r2SCAN+rVV10//rev-vdW-DF2 run on reaction (Cp)* → cyclo[CCHCHCHCH]* + H* on Si/Ti-terminated C54-TiSi2(131) (axes a < b < c) (remark: not checked against measurements) finished: reaction energy (each species adsorbed separately) = 0.13 eV
r2SCAN+rVV10//rev-vdW-DF2 run on step HCOOH* + F* → HCOO* + HF* on Ir(211) with a preadsorbed F coverage of 12.8 nm⁻², A = 1.09 nm² (remark: not checked against measurements; the layer rearranges into a higher form than its reference, and a lower one may exist; an adsorbed state may be short-lived) finished: reaction energy (each species adsorbed separately) = -0.73 eV
r2SCAN+rVV10//rev-vdW-DF2 run on splitting of adsorbed Hf(CH3) into adsorbed Hf(CH2) and one hydrogen adatom on the silicon-terminated (210) face of HfSi (axis lengths b < c < a) (remark: this method puts whole depositions too far uphill) finished: reaction energy (each species adsorbed separately) = 0.56 eV
HSE06-D3(BJ)//r2SCAN+rVV10 run on Si(111), with one Cl on each top Si atom, etch step (*Si)3SiCl + Br2(g) → (*Si)2SiBrCl + *SiBr (Br2 breaking the Si-Si back bond), 1.15 nm² cell (remark: not checked against measurements; a ligand bridges two atoms, which the equation doesn't show; other bonds change too) finished: reaction energy (from the separated reactants to the product) = 2.67 eV
rev-vdW-DF2 run on reaction Ni(tmeda)Cl2* + Al* → Ni(tmeda)Cl* + AlCl* on Al-terminated NiAl(100), tmeda: tetramethylethylenediamine (remark: this method puts whole depositions too far uphill) finished: reaction energy (each species adsorbed separately) = -0.01 eV
ωB97M-V//r2SCAN+rVV10 run on (110) surface of MgF2, ligand transfer F* + SiCl3(CH3) → Cl* + SiFCl2(CH3), which hands Cl to a top Mg atom (originally bonded to 5 F), cell area 1.58 nm² (remark: not checked against measurements; the ligand ends on another atom) finished: reaction energy (from the separated reactants to the separated products) = -0.18 eV, desorption energy of the gaseous product = 0.52 eV
RPBE//rev-vdW-DF2 run on surface step BHOC(CH3)(CHC(CH3)(O))* → BOC(CH3)(CHC(CH3)(O))* + H* on the Mo(111) surface (remark: not checked against measurements) finished: reaction energy (each species adsorbed separately) = -0.13 eV
RPBE//rev-vdW-DF2 run on HCOOH* → CHOH* + O* step on the (10-15) facet of Ru precovered with 1.2 DMBD per nm², 1.69 nm² cell, dmbd: 2,3-dimethylbutadiene (remark: not checked against measurements; an adsorbed state may be short-lived) finished: reaction energy (each species adsorbed separately) = -0.76 eV
RPBE//rev-vdW-DF2 run on surface reaction N(CH3)2_ads → CH3NCH2_ads + H_ads on single-crystal Pt(111) (remark: not checked against measurements) finished: reaction energy (each species adsorbed separately) = -0.33 eV
r2SCAN+rVV10//rev-vdW-DF2 run on reaction Rh(CH2CHCHCH2)(Cp)* + O* → Rh(CH2CHCHCH2)* + cyclo[CH(O)CHCHCHCH]* on Rh(211) (remark: this method puts whole depositions too far uphill; the slab's lower magnetic state isn't used) finished: reaction energy (each species adsorbed separately) = -0.26 eV
rev-vdW-DF2 run on CCCHCC* → CCHCC* + C* on Al/Cu-terminated θ-CuAl2(101) (remark: not checked against measurements; the surface itself rearranges) finished: reaction energy (each species adsorbed separately) = 0.84 eV
RPBE//r2SCAN+rVV10 run on HfO2(-111) (monoclinic phase, bare surface), ligand transfer O* + TaF5 → O-TaF4* + F*, which hands F to a top Hf atom (originally bonded to 6 O), cell area 1.31 nm² (remark: not checked against measurements; the ligand ends on another atom) finished: reaction energy (from the separated reactants to the product, at the best site found) = -1.34 eV
RPBE//rev-vdW-DF2 run on decomposition of SiH3CH3* to CH3* + SiH3* on Si-terminated TaSi2(10-12) with an overlayer of 11.8 Si atoms nm⁻², A = 1.53 nm² (remark: not checked against measurements) finished: reaction energy (each species adsorbed separately) = -1.28 eV
r2SCAN+rVV10//rev-vdW-DF2 run on the reaction CH3CH* → CH3* + CH* on Hf/N-terminated HfN(100) (remark: not checked against measurements) finished: reaction energy (each species adsorbed separately) = 0.15 eV
r2SCAN+rVV10//rev-vdW-DF2 run on the reaction CHCN* → CH* + CN* on Al/Ru-terminated RuAl(110) (remark: not checked against measurements; the slab's lower magnetic state isn't used) finished: reaction energy (each species adsorbed separately) = -1.00 eV
rev-vdW-DF2 run on Zn–I bond cleavage in adsorbed ZnI on Cu(111), leaving Zn* and I* (remark: this method puts whole depositions too far uphill; an adsorbate has partly split) finished: reaction energy (each species adsorbed separately) = -0.09 eV
r2SCAN+rVV10 run on (100) surface of δ-ZnCl2, ligand transfer Cl* + Sn(acac)2 → acac* + SnCl(acac), which hands acac to a top Zn atom (originally bonded to 4 Cl), cell area 1.82 nm² (remark: not checked against measurements; the product has a lower form) finished: reaction energy (from the separated reactants to the separated products) = 0.34 eV
rev-vdW-DF2 run on reaction Co(tmeda)Cl2* → Co(CH3N(CH3)CH2CHN(CH3)CH3)Cl2* + H* on Co(0001), tmeda: tetramethylethylenediamine (remark: this method puts whole depositions too far uphill; a bond is so stretched that an adsorbate may be little more than its pieces) finished: reaction energy (each species adsorbed separately) = 0.85 eV
RPBE//rev-vdW-DF2 run on dissociation of adsorbed Al(CH3)2Br into Al(CH3)2* and Br* on Al-terminated ZrAl3(110) (D0₂₃ structure) (remark: this method puts whole depositions too far uphill) finished: reaction energy (each species adsorbed separately) = -0.12 eV
RPBE//rev-vdW-DF2 run on the reaction Zr(MeCp)(CH3)* → Zr(CH3)* + (MeCp)* on Si-terminated ZrSi2(021) (axes c < a < b) (remark: this method puts whole depositions too far uphill) finished: reaction energy (each species adsorbed separately) = 1.09 eV
rev-vdW-DF2//r2SCAN+rVV10 run on α-cristobalite SiO2(101) with 4.9 single silanols per nm², reaction Zn-O-H* + SiCl4 → Zn-O-SiCl3* + HCl (next cycle's ligand exchange; following O-H* + ZnMe2 → O-ZnMe* + CH4 and then O-ZnMe* + H2O → O-Zn(OH)* + CH4; the grafted Zn is bonded to one O and one OH of the surface), 1.63 nm² cell (remark: not checked against measurements; other bonds change too) finished: reaction energy (from the separated reactants to the separated products) = -0.53 eV, reaction energy (from the separated reactants to the adsorbed products, before desorption) = -0.70 eV, desorption energy of the gaseous product = 0.17 eV
HSE06-D3(BJ)//r2SCAN+rVV10 run on bare AlN(10-10) surface, reaction N2H4(g) → NH2* + NH2* (dissociative adsorption; NH2 goes to the Al atom and NH2 to the N atom) at two bonded surface atoms (bare Al and bare N), surface supercell of 1.23 nm² (remark: not checked against measurements; one fragment hasn't reached its own site; other bonds change too) finished: reaction energy (from the separated reactants to the product) = -2.59 eV
rev-vdW-DF2 run on reaction TiCp2* → Ti(cyclo[CCHCHCHCH])(Cp)* + H* on Si-terminated TiSi(210) (axes b < c < a) (remark: this method puts whole depositions too far uphill; the surface itself rearranges; an adsorbate's ring lies on the surface, and has nearly left its metal) finished: reaction energy (each species adsorbed separately) = -0.36 eV
rev-vdW-DF2//r2SCAN+rVV10 run on otherwise clean GaSb(110), reaction PHC(CH3)3* → PH* + H* + CH2C(CH3)2(g) (β-hydride elimination; the group's β H atom goes to a surface Sb atom that is three or more bonds from its site) at two bonded surface atoms (Ga-PHC(CH3)3 and Sb-H), 1.58 nm² cell (remark: not checked against measurements) finished: reaction energy (to the separated products) = 2.72 eV, reaction energy (to the adsorbed products, before desorption) = 2.45 eV, desorption energy of the gaseous product = 0.28 eV
optB88-vdW//rev-vdW-DF2 run on reaction Ti(NH2)CpCl3* → Ti(HCl)Cp(NH)Cl2* on N/Ti-terminated TiN(100) (remark: this method puts whole depositions too far uphill; a bond is so stretched that an adsorbate may be little more than its pieces) finished: reaction energy (each species adsorbed separately) = 1.76 eV
r2SCAN+rVV10//rev-vdW-DF2 run on the reaction SiH2Cl2* → SiH2Cl* + Cl* on Si-terminated IrSi(011) (axes b < a < c) precovered with 2.5 CH2CHCH2 per nm², 1.57 nm² cell (remark: not checked against measurements) finished: reaction energy (each species adsorbed separately) = -1.66 eV
r2SCAN+rVV10//rev-vdW-DF2 run on the reaction SiFI* → SiI* + F* on Mo/Si-terminated tetragonal MoSi2(110) (remark: not checked against measurements) finished: reaction energy (each species adsorbed separately) = 0.21 eV
RPBE//rev-vdW-DF2 run on the reaction cyclo[CH2CH2CH2CHCH]* → cyclo[CH2CH2CHCHCH]* + H* on Al/Cu-terminated η2-CuAl(001) (axes b < c < a) (remark: not checked against measurements) finished: reaction energy (each species adsorbed separately) = 0.43 eV
r2SCAN on r2SCAN+rVV10 geometries run on HfAl2O5 (amorphous), reaction Hf-O + HCl → Hf-Cl + H-O of one molecule with one Hf-O bond, one typical site: 2.07 Å bond, attacked Hf with 7 O neighbors, leaving O with 1 Al and 2 Hf neighbors, angles to the bond 109° and 114° (remark: the same calculation in r2SCAN+rVV10 missed its lab check on reaction energies; a learned potential made the glass; other bonds change too; the search is unsure in glasses with a metal; the molecule falls apart with no barrier; the attacked bond doesn't fully break) finished: reaction energy (from the free gas and the empty glass, negative if favourable) = 2.12 eV
rev-vdW-DF2 run on Si2H6* → SiH3SiH2* + H* step on Si-terminated CoSi2(111) at a PF3 precoverage of 1.8 nm⁻², A = 1.12 nm² (remark: not checked against measurements; an adsorbed state may be short-lived) finished: reaction energy (each species adsorbed separately) = -0.83 eV
optB88-vdW//rev-vdW-DF2 run on splitting of surface-bound SiH2I2 into adsorbed SiHI2 and one hydrogen adatom on the silicon-terminated (110) face of Mo3Si precovered with 7.4 bromine atoms per square nanometer, A = 1.35 nm² (remark: not checked against measurements; the layer rearranges into a higher form than its reference, and a lower one may exist; an adsorbed state may be short-lived) finished: reaction energy (each species adsorbed separately) = 0.90 eV
r2SCAN+rVV10//rev-vdW-DF2 run on splitting of surface-bound SiH2I2 into adsorbed SiH2I and one iodine adatom on the silicon-terminated (111) face of NiSi2 precovered with 7.8 chlorine atoms per square nanometer, A = 1.15 nm² (remark: not checked against measurements; the surface itself rearranges; the layer rearranges into a higher form than its reference, and a lower one may exist) finished: reaction energy (each species adsorbed separately) = 2.03 eV